Simulation summary

crystal & case & theory & remark & result \\
\hline
the gas-phase reaction Zr(NMe2)4 + H2O → Zr(NMe2)3(OH) + HNMe2 & - & transition-state theory on PBE0-D3(BJ) & not checked against measurements; the reactants first form a complex; the barrier from the reactants' complex may be much higher & base-10 logarithm of the per-molecule reaction rate in s⁻¹ at 200 °C and p(co-reactant) = 100 Pa 5.2; base-10 logarithm of the per-molecule reaction rate in s⁻¹ at 300 °C and p(co-reactant) = 100 Pa 4.7; base-10 logarithm of the per-molecule reaction rate in s⁻¹ at 400 °C and p(co-reactant) = 100 Pa 4.4 \\
reaction CH2CC* + O* → CHCC* + OH* on the Mo(110) surface & - & r²SCAN+rVV10//rev-vdW-DF2 & not checked against measurements & ΔE_rxn (species adsorbed separately) 0.65 eV \\
Si on W's site in amorphous W36Si14N50 & mean over sites & PBEsol on r²SCAN geometries & not checked against measurements; a learned potential made the glass; some hops don't start from their lowest state; some hops end in hardly any well; the glass settled further at some sites; some hops differ from the host atom's; sites were chosen for an easy hop of the host's atom & ΔQ relative to W self-diffusion (ΔEm − Eb, vacancy mechanism, Eb > 0 for attraction) -0.96 eV \\
the reaction AlH3(N(CH3)3)* → AlH2(N(CH3)3)* + H* on Al/Ni-terminated NiAl(110) precovered with 3.2 CH2CHCH2 per nm² & 0.94 nm² cell & optB88-vdW//rev-vdW-DF2 & the same calculation in rev-vdW-DF2 missed its lab check on clean surfaces' barriers & barrier height from the adsorbed reactant to the transition state 0.16 eV; transition-state energy referenced to the vapour-phase reactant -1.28 eV; transition-state energy relative to that on the clean surface, both referenced to the gas phase 0.44 eV \\
reaction Ti(NH2)CpCl2* + H* → Ti(NH2)CpCl* + HCl* on N/Ti-terminated TiN(100) & - & RPBE//rev-vdW-DF2 & only an estimate, as no saddle converged; a reactant or product has no intact minimum & activation energy Ea (reference: reactants adsorbed separately) 1.84 eV \\
amorphous In-Ga-Zn-O (In:Ga:Zn = 4:2:3) & Zn atom (bonded to 5 O; 3.91 Å from the defect) at an O vacancy (charge 0; the missing O was bonded to 1 In, 1 Ga and 2 Zn; nearest metals Ga at 1.7 Å, Zn at 1.9 Å, Zn at 2.0 Å, In at 2.9 Å and Ga at 3.2 Å) & HSE06 on r²SCAN geometries & such values missed their lab check; a learned potential made the glass & C_Q (e²qQ/h) of ⁶⁷Zn 7.1 MHz \\
wurtzite ZnO:Sc with 4.17% cation-site substitution and 2.08% of cation sites vacant for charge compensation & stress-free, Zn45Sc2O48 SQS supercell, one configuration, monodomain & DFT (LDA) & not checked against measurements & C11 203 GPa; C12 127 GPa; C13 100 GPa; C33 134 GPa; C44 37 GPa \\
amorphous Ga-Zn oxide (Ga:Zn = 2:1) & O atom (bonded to 3 Ga and 1 Zn; to 3 Ga without the defect; 2.45 Å from the defect) at interstitial H (charge -1; as H on metal; nearest metals Ga at 1.7 Å, Ga at 1.8 Å, Ga at 3.2 Å, Ga at 3.3 Å and Ga at 3.6 Å) & DFT-r2SCAN & not checked against measurements; a learned potential made the glass; usually not the lowest form at this charge; includes a lasting rearrangement of the glass; without the cell's charged background, about 0.2 eV higher per unit of positive charge; with the core hole its sign may differ & initial-state O 1s core-level shift (CLS) from the mean O binding energy in the defect-free film -0.29 eV; defect-induced initial-state shift in the O 1s binding energy of the same atom -0.57 eV \\
gas-phase SiF(OH)⁺ production via e⁻ + SiF(OH)2 → SiF(OH)⁺ + OH + 2e⁻ & - & ωB97M-V//ωB97X-D3(BJ) & not checked against measurements & thermochemical onset at 0 K 13.10 eV \\
baddeleyite-type hafnium oxide & substitutional W impurity at the Hf site (WHf), charge -2, spin 1, about C1 symmetry, nucleus: Hf with 7 O at 2.04 to 2.32 Å, 2.87 Å from the atom with the most spin & PBEsol on HSE06 geometries & hardly checked against measurements for such a metal; this charge is never the stable one; the isotropic part lacks core polarization & isotropic hyperfine coupling constant of ¹⁷⁷Hf -11.9 MHz; ¹⁷⁷Hf anisotropic hyperfine parameter b (A∥ = a + 2b) -0.66 MHz \\
hydrogenated amorphous silicon carbonitride (SiCN:H) with 39% H (modelled as Si36N22C28H54) & reaction Si-H + HCl → Si-Cl + H2 of one molecule with one Si-H bond, mean over 3 typical bonds & r²SCAN on r²SCAN+rVV10 geometries & barely checked against measurements; the glass is a bond-switching model; probably about 0.2 eV too low, to judge by coupled cluster on molecules & reaction barrier measured from the free molecule and the empty glass 1.32 eV; reaction barrier measured from the molecule's most stable state beside the bond 1.52 eV \\
indium gallium oxide (amorphous, 3 In per 1 Ga) & In atom (bonded to 7 O; to 5 O without the defect; 3.86 Å from the defect) at interstitial H (charge -1; as H on metal; nearest metals In at 1.8 Å, In at 2.0 Å, Ga at 3.3 Å, Ga at 3.4 Å and Ga at 3.5 Å) & HSE06 on r²SCAN geometries & such values missed their lab check, which had only other elements; a learned potential made the glass; usually not the lowest form at this charge; includes a lasting rearrangement of the glass & ¹¹⁵In nuclear quadrupole coupling constant (C_Q) 285 MHz \\